Computed values

Compound & Space group & System & Functional & Remark & ΔE$_{f}$ [eV] \\
\hline
Cd$_{6}$HgSe$_{7}$ & #160 & neutral lithium interstitial (Li$_\text{i}$), 42 atoms per supercell, pure elements as reference & HSE & doubtful: it includes the strain energy of another functional's geometry & -0.5 \\
In$_{2}$Ga$_{3}$PAs$_{4}$ & #8 & neutral indium vacancy (VIn), 30 atoms per supercell, pure elements as reference & r²SCAN+D3(BJ)-ATM & - & 3.8 \\
In$_{5}$Ga$_{3}$P$_{3}$As$_{5}$ & #25 & neutral arsenic vacancy (VAs) (site 4 of 4), 32 atoms per supercell, pure elements as reference & r²SCAN & - & 2.9 \\
AuBiAs & #198 & neutral interstitial bismuth (Bi$_\text{i}$), 24 atoms per supercell, pure elements as reference & HSE & doubtful: it includes the strain energy of another functional's geometry & 2.3 \\
CuCd$_{2}$InSe$_{4}$ & #8 & neutral cadmium on the indium site (CdIn), 32 atoms per supercell, pure elements as reference & HSE & doubtful: it includes the strain energy of another functional's geometry & 0.8 \\
Mg$_{5}$Y$_{6}$Bi & #71 & neutral magnesium vacancy (VMg) (site 2 of 3), 24 atoms per supercell, pure elements as reference & r²SCAN+SOC & doubtful: it includes the strain energy of another functional's geometry & 1.9 \\
NaCl-type sodium hydride & - & neutral hydrogen vacancy (VH), 54-atom supercell, H-rich conditions & DFT-LDA & doubtful: it includes the strain energy of another functional's geometry & 1.4 \\
LaAl$_{2}$Si$_{2}$ & #164 & neutral lanthanum vacancy (VLa), 45 atoms per supercell, pure elements as reference & HSE & doubtful: it includes the strain energy of another functional's geometry & 3.6 \\